Simulation summary

| crystal | symmetry | system | functional | remark | result |
|---|---|---|---|---|---|
| GdZnPb | P63/mmc | - | PBE | doubtful | density of states within about 0.2 eV of the Fermi level 0.849 states/eV per atom; spin polarisation near the Fermi level -45.48 % |
| K$_5$NBr$_2$ | P4/mmm, #123 | with the lattice vectors of K$_5$NI$_2$ | revPBE | doubtful | density of states within about 0.2 eV of the Fermi level 0.225 states/eV per atom |
| WNbSe$_3$Te | P3m1, #156 | under biaxial strain of -1.5% in the (0001) plane | r2SCAN+rVV10 | - | density of states within about 0.2 eV of the Fermi level 0.626 states/eV per atom; energy relative to the unstrained cell 6.596 meV/atom; mean in-plane stress, positive in tension -3.011 GPa |
| Hf$_3$C$_2$ | P6$_3$/mmc, #194 | - | LDA | - | density of states within about 0.2 eV of the Fermi level 0.265 states/eV per atom |
| SnGeSi | P3m1 | -1.2% uniaxial strain along [0001] | revPBE | - | density of states within about 0.2 eV of the Fermi level 0.032 states/eV per atom |
| NbHfCN | R3m, #160 | ε_[1$\bar{1}$00] = +1.5%, uniaxial | PBE | - | density of states within about 0.2 eV of the Fermi level 0.344 states/eV per atom; mean Fermi velocity 6.506 10⁵ m/s; energy relative to the unstrained cell 3.441 meV/atom; uniaxial stress, positive in tension 6.205 GPa |
| TaNbC$_2$ | P4/mmm, #123 | - | PBE | - | density of states within about 0.2 eV of the Fermi level 0.345 states/eV per atom; mean Fermi velocity 8.487 10⁵ m/s; shear modulus (Hill average) 231.9 GPa; Young's modulus (Hill average) 558.8 GPa; elastic constant C11 606.7 GPa; elastic constant C12 230.7 GPa |
| AuGa2 | Fm-3m | - | PBE | - | density of states within about 0.2 eV of the Fermi level 0.325 states/eV per atom; mean Fermi velocity 11.32 10⁵ m/s; shear modulus (Hill average) 17.36 GPa; Young's modulus (Hill average) 48.16 GPa; elastic constant C11 86.07 GPa; elastic constant C12 63.95 GPa |
| L10 NiCu | P4/mmm | - | PBE | doubtful | density of states within about 0.2 eV of the Fermi level 1.117 states/eV per atom |
| Sn$_2$Cu$_3$Ag$_3$ | Pm, #6 | ε_[010] = +1.5%, uniaxial | LDA | - | density of states within about 0.2 eV of the Fermi level 0.249 states/eV per atom; energy relative to the unstrained cell 1.131 meV/atom; uniaxial stress, positive in tension 1.554 GPa |
| Ni$_6$FeMn | P4/mmm, #123 | under biaxial strain of +2% in the (001) plane | LAK | - | density of states within about 0.2 eV of the Fermi level 0.360 states/eV per atom; spin polarisation near the Fermi level -16.87 %; largest spin moment on one atom 3.732 μB |
| Ti2AlC MAX phase | P63/mmc | at 12 GPa | PBE | - | density of states within about 0.2 eV of the Fermi level 0.345 states/eV per atom |
| C15 lanthanum dialuminide | - | at 1.5 gigapascals | r²SCAN | - | density of states within about 0.2 eV of the Fermi level 0.556 states/eV per atom |
| Nb$_2$Ta$_2$CN$_3$ | Cm, #8 | uniaxial [100] strain of +3%, laterally clamped | PBEsol | - | density of states within about 0.2 eV of the Fermi level 0.331 states/eV per atom |
| Nb2CN | P4/nmm | +3% uniaxial strain along [001] | AM05 | - | density of states within about 0.2 eV of the Fermi level 0.454 states/eV per atom |
| RuTiSr$_2$O$_6$ | I4/m, #87 | under biaxial strain of -2% in the (110) plane | PBE | - | density of states within about 0.2 eV of the Fermi level 0.569 states/eV per atom; energy relative to the unstrained cell 11.90 meV/atom; mean in-plane stress, positive in tension -7.924 GPa |
| SnAlCu$_3$Ag$_3$ | Pm, #6 | - | r²SCAN | - | density of states within about 0.2 eV of the Fermi level 0.276 states/eV per atom |
| B2 RuV | Pm$\bar{3}$m, #221 | - | WC | - | density of states within about 0.2 eV of the Fermi level 1.632 states/eV per atom; mean Fermi velocity 2.962 10⁵ m/s |
| HfSnSi | Fdd2 | at 1.5 GPa | PBE | - | density of states within about 0.2 eV of the Fermi level 0.340 states/eV per atom |
| SnTaTiS$_6$ | P3m1, #156 | at 4 gigapascals | r²SCAN | - | density of states within about 0.2 eV of the Fermi level 0.244 states/eV per atom |
| Ag3Cu3GaSb | R3m | - | PBE | - | density of states within about 0.2 eV of the Fermi level 0.261 states/eV per atom |
| Ru$_4$GeC$_3$ | R3m, #160 | - | r²SCAN | - | density of states within about 0.2 eV of the Fermi level 0.656 states/eV per atom |
| Zr$_2$CN | C2/m, #12 | - | LDA | - | density of states within about 0.2 eV of the Fermi level 0.255 states/eV per atom |
| RuCoGeSi | Pmm2, #25 | with the lattice vectors of CoNiGeSi | LDA | - | density of states within about 0.2 eV of the Fermi level 0.871 states/eV per atom; mean Fermi velocity 2.301 10⁵ m/s; spin polarisation near the Fermi level -11.41 %; largest spin moment on one atom 0.385 μB |
| ZnFe$_2$LiAs$_2$ | P4mm, #99 | ε_[001] = +2%, uniaxial | PBE | - | density of states within about 0.2 eV of the Fermi level 0.610 states/eV per atom; energy relative to the unstrained cell 2.786 meV/atom; uniaxial stress, positive in tension 2.825 GPa |
| VZrN$_2$ | Imm2, #44 | - | revPBE | - | density of states within about 0.2 eV of the Fermi level 0.449 states/eV per atom; mean Fermi velocity 1.962 10⁵ m/s; spin polarisation near the Fermi level -31.04 %; largest spin moment on one atom 0.561 μB |
| CuRuTaTi | P4mm, #99 | - | PBE | - | density of states within about 0.2 eV of the Fermi level 0.580 states/eV per atom; mean Fermi velocity 2.773 10⁵ m/s; Drude plasma energy (mean over directions) 3.344 eV; Drude plasma energy (in the basal plane) 3.655 eV; Drude plasma energy (along c) 2.612 eV; resistivity times mean free path, ρλ (mean over directions) 20.01 10⁻¹⁶ Ω m² |
| WNi | P4/mmm, #123 | +2.4% shear deformation between [100] and [001] | AM05 | - | density of states within about 0.2 eV of the Fermi level 0.907 states/eV per atom; energy relative to the unstrained cell 4.184 meV/atom; shear stress 4.322 GPa |
| Pt$_3$SSe$_5$ | P3m1, #156 | - | PBE+D3(BJ) | - | density of states within about 0.2 eV of the Fermi level 0.226 states/eV per atom |
| Ag$_4$Zr$_3$Ge$_2$ | P$\bar{6}$2m, #189 | - | LDA | - | density of states within about 0.2 eV of the Fermi level 0.420 states/eV per atom |
| GaInAs$_2$ | R$\bar{3}$m, #166 | with the lattice vectors of InGaP$_2$ | PW91+SOC | - | density of states within about 0.2 eV of the Fermi level 0.489 states/eV per atom; mean Fermi velocity 7.986 10⁵ m/s |
| CuAl | P$\bar{1}$, #2 | ε_[001] = +1%, uniaxial | r2SCAN+D4 | - | density of states within about 0.2 eV of the Fermi level 0.204 states/eV per atom |